First-principles data

Au5Pt in P-62m by HSE12s → mean atomic volume 17 Å³ per atom
antiperovskite SnCa₃O in Pm3̄m, no. 221 by PBEsol → bulk modulus 60 GPa
orthorhombic Al₆W₂Ti in C222, no. 21 by OFR2 → reflectance (589 nm) 46.27 %, refractive index at a wavelength of 589 nm 2.570, extinction coefficient at 589 nm 2.528, refractive index at a wavelength of 193 nm 1.828, extinction coefficient at 193 nm 3.251
cubic antiperovskite Ca₃GeO in Pm3̄m, no. 221, +3% biaxial strain in the (001) plane, other dimensions held by HSE12s (remark: doubtful) → median optical transition energy 2.720 eV
tetragonal PtRh₃Y₄ in P4/mmm, no. 123 by LDA (remark: doubtful: it includes the strain energy of another functional's geometry) → heat of formation -0.9 eV atom⁻¹
SrPdTl in P-62m by r2SCAN (remark: doubtful) → density of electronic states g(E) within roughly 0.2 eV on either side of the Fermi level 0.407 states/eV per atom
B₂O₃-I, +3% uniaxial strain along [0001] by PBEsol → electron band mass 1.59 mₑ
Ti4Mo3 in Cm, at 15 GPa by r2SCAN+D3(BJ) → density of electronic states g(E) within roughly 0.2 eV on either side of the Fermi level 1.033 states/eV per atom
orthorhombic Al₂Pb₂O₅ in Immm, no. 71 by PBEsol → mean atomic volume 20 Å³ per atom
orthorhombic Na₄AgCl₅ in Immm, no. 71, on the lattice of KNa4Cl5 by HSE06 → bulk modulus 17 GPa
tetragonal SnPt₂Np₂ in P4/mbm, no. 127 by LDA → density of electronic states g(E) within roughly 0.2 eV on either side of the Fermi level 3.317 states/eV per atom, spin polarization P close to the Fermi level 79.81 %, largest local magnetic moment (spin contribution) 3.167 Bohr magnetons
SnPb4S2Te3 in I4mm, +1.6% biaxial strain in the (001) plane by PBEsol → total energy per atom referenced to zero strain 5.867 meV/atom, ⟨σ_∥⟩ (tension positive) 1.911 GPa